Calculated properties

BaAg5Zn2 (space group Immm), (010) surface, 7.6 Å film by HSE06 => work function Φ 3.4 eV
Fe3Pt2Pd (1 0 1) (space group P4/mmm), 10.4 Å film by rev-vdW-DF2 => work function Φ 4.9 eV